Calculated properties

Q: What does r²SCAN give for a neutral vacant manganese site (Va_Mn) in tetragonal MnPt4Cu3 [I4/mmm] (under manganese-rich conditions)?
A: The ΔEf is 2.92 eV.

Task: estimate the r²SCAN result for orthorhombic Pd2Al [Cmmm].
Answer: incompressibility 176 GPa

Q: What does r²SCAN give for Mg2ZrCu [P4/nmm]?
A: The enthalpy of formation is -0.08 eV per atom.

Q: What does r²SCAN+U give for Nd2CoMnO6 [P21/c]?
A: The incompressibility is 174 GPa.

Task: estimate the evGW0 result for rock-salt BaS [Fm-3m].
Answer: calculated band gap 4.09 eV
As measured, BaS (Fm-3m) has a band gap of 3.8 eV (rock salt, indirect).

Task: estimate the r²SCAN result for HfTiSb [Pnma].
Answer: mass density 9.55 g cm⁻³, decomposition energy ΔEd (compound minus competing phases) -38 meV atom⁻¹, crystal binding energy relative to isolated atoms 5.12 eV per atom and density of states at the Fermi level 0.55 per eV per atom

Q: What does PBEsol give for Cr5Si [P-3m1]?
A: The modulus of elasticity in shear is 120 GPa and the Young's modulus E is 314 GPa.

Q: What does r²SCAN+rVV10 give for tetragonal Ag3VO4 (silver orthovanadate) [I-42m]?
A: The enthalpy of formation is -1.23 eV per atom.

Task: estimate the r²SCAN+rVV10 result for the (0001) surface of trigonal LaPdI [P-3m1].
Answer: E_surf 0.11 J/m2

Task: estimate the r²SCAN, against HSE06's band edges result for an interstitial arsenic atom (As_i) in trigonal ZnHfN2 [P3m1].
Answer: donor energy level below the bottom of the conduction band 1.34 eV, acceptor ionisation energy (EA − EV) 2.01 eV and depth of the deepest CTL from the closest band edge 1.63 eV

Task: estimate the r²SCAN result for Sc4V23PtGe24 [C2].
Answer: cell volume per atom 15.2 Å³/atom

Task: estimate the r²SCAN result for monoclinic Ir2In5 [C2/c].
Answer: cell volume per atom 20.7 Å³/atom